Calculated properties

According to r2SCAN meta-GGA, Ag substituting for Al at the Σ5 (310)[001] symmetric tilt grain boundary in θ-CuAl2 (substituting for Al 1.5 Å from the boundary plane, one solute atom per 0.91 nm²) (remark: not checked against measurements) has a segregation energy E$_{seg}$ (zero: solute substituting in bulk CuAl$_{2}$, negative: bound) of -0.15 eV.

According to r2SCAN meta-GGA, a Zn atom (bonded to 4 O at 1.87 to 2.08 Å) in amorphous ternary oxide containing gallium and zinc in a mole ratio of 1 to 5 (defect-free, quenched sample 4) (remark: such values missed their lab check; a learned potential made the glass) has a ⁶⁷Zn C_Q of -27.6 MHz and an electric field gradient asymmetry parameter of 0.50.

At the r2SCAN+rVV10 on r2SCAN geometries level, one impact of a neutral 25 eV Ar atom on bare Si(100)-p(2×2) surface with asymmetric dimers (incident along the normal, aimed at a point 0.1 Å from the highest Si atom, on a line that passes 0.10 Å from Si at the top and 1.82 Å from Si 1.4 Å below the top, slab at 0 K) (remark: not checked against measurements; not converged with the k-mesh; one trajectory, not a mean) shows a ΔE from the pre-impact slab and free projectile to the relaxed slab and everything that left it, at rest of 4.09 eV.

According to r2SCAN+rVV10, a top Ga atom (originally bonded to 3 F and 2 O) carrying 3 dmae (the surface has 3 F fewer; dmae = 2-dimethylaminoethoxide) on (010) surface of fluorinated β-Ga$_{2}$O$_{3}$, 11.6 F atoms/nm² (1.37 nm² cell) (remark: a state may be metastable; crowded by its periodic images; the surface is metastable, as it has a lower form) has a Bader charge of the Ga atom of 2.06 e, a total ligand charge from Bader analysis of -1.55 e, a displacement of the Ga atom away from the surface of 0.09 Å, a d$_{min}$(Ga–surface) of 1.90 Å and a number of bonds still linking the Ga atom to the surface of 3.

According to r2SCAN+rVV10 with HSE06 band edges, Au at an interstitial site in t-tellurium (remark: a lower state may be missing; a further charge may be stable; this method missed its lab check) has a highest stable charge state of 1 e and a lowest stable charge state of 0.00 e.

According to PBEsol on HSE06 geometries, the N-Ta pair (N$_\text{O}$–Ta$_\text{Hf}$) in monoclinic hafnium oxide (charge +1, spin 1/2, on the O site with 3 Hf at a mean 2.08 Å, about C1 symmetry, nucleus: Hf with 6 O at 2.05 to 2.24 Å and 1 N at 2.16 Å, 2.16 Å from the atom with the most spin) (remark: hardly checked against measurements for such a metal; this charge is never the stable one; the isotropic part lacks core polarization) has an isotropic component of the ¹⁷⁷Hf hyperfine tensor of -15.8 MHz and a ¹⁷⁷Hf dipolar HFC A$_{dip}$ (A∥ = A$_{iso}$ + 2A_dip) of 1.04 MHz.

According to r2SCAN+rVV10, a Pca2_1 HfO$_{2}$ (100) slab in vacuum (6 cation layers) (polar axis c, 1×2 cell, bare, doped with 1 Al for Hf and 1 F for O per 51 Å² cell, dopants in the second cation layer) (remark: not checked against measurements; includes a lasting rearrangement of the host) has a minimum separation d$_{min}$ between aluminum and fluorine atoms of 1.85 Å and a bond-vector change averaged over bonds far from the dopants of 0.02 Å.

According to r2SCAN+rVV10, a C atom (bonded to 3 H, and to Ru of the surface) of intact adsorbed CH3 on ruthenium (0001) bearing a complete H adlayer in the fcc positions (coverage 0.99 per nm²) (remark: at best metastable, as a reacted form is lower) has a length of the C–H bond of 1.09 Å, a d(C–Ru_surf) of 2.21 Å and a height z (z = 0 at the top heavy atom of the adsorbate-free surface) of 2.4 Å.

At the r2SCAN meta-GGA level, the N-N pair (N$_\text{O}$–N$_\text{O}$) in rhombohedral perovskite lanthanum aluminate (charge 0, C1 symmetry) shows a N-N bond distance at the defect site of 1.653 Å and a total spin magnetic moment of 0 μ_B.

At the rev-vdW-DF2//r2SCAN+rVV10 level, BCl$_{3}$ adsorbed on GaN(10$\bar{1}$0), with one F on each top Ga and one H on each top N (coverage 1.01 per nm², intact) (remark: not checked against measurements; at best metastable, as a reacted form is lower in r2SCAN+rVV10) shows an adsorption energy, defined as E(adsorbate/surface) − E(surface) − E(free adsorbate) of -0.41 eV.

According to rev-vdW-DF2, solid Ru(C5Me5)(CO)2Cl (molecular crystal, space group P-1, 2 formula units per primitive cell, an ordered model of a disordered crystal) (remark: this method missed its lab check on differences between like compounds) has a ΔZPVE (solid → vapor) of -3.6 kJ mol⁻¹.

At the HSE06 on r2SCAN geometries level, an O atom (bonded to 2 In and 2 Zn; 3.91 Å from the defect) at an O vacancy holding one H (charge +1; as H on metal; the missing O was bonded to 1 In and 2 Zn; nearest metals Zn at 1.7 Å, Zn at 1.9 Å, In at 2.2 Å, Zn at 3.3 Å and Zn at 3.5 Å) in amorphous In-Zn oxide (In:Zn = 1:1) (remark: such values missed their lab check; a learned potential made the glass) shows a ¹⁷O quadrupole coupling constant (C_Q) of -2.76 MHz.